According to PET-OMat-S (machine-learned potential), Zr6AuZn [Pm-3] (remark: without LO-TO splitting) has a top zone-centre optical mode of 234 cm⁻¹. According to PET-OMat-S+D3(BJ) (machine-learned potential), orthorhombic Ba4Au2BiP [Pmmm] (remark: without LO-TO splitting) has a top zone-centre optical mode of 151 cm⁻¹. According to PBEsol, RbNaPo [P4/nmm] (remark: without LO-TO splitting) has a top zone-centre optical mode of 172 cm⁻¹. At the PET-OMat-S (machine-learned potential) level, IrCu2Ni [I4/mmm] (remark: without LO-TO splitting) shows a top zone-centre optical mode of 244 cm⁻¹. At the PET-OMat-S (machine-learned potential) level, tetragonal Co2PtNi [P4/mmm] (remark: without LO-TO splitting) shows a top zone-centre optical mode of 235 cm⁻¹. According to HSE06, ScMn2Ga4 [I4/mmm] (remark: doubtful; without LO-TO splitting) has a top zone-centre optical mode of 287 cm⁻¹. According to BEEF-vdW, cubic Rb2NbI6 [Fm-3m] (remark: without LO-TO splitting) has a top zone-centre optical mode of 171 cm⁻¹. At the PBEsol level, La2Pd4As3Sb [P-4m2] (remark: without LO-TO splitting) shows a top zone-centre optical mode of 238 cm⁻¹.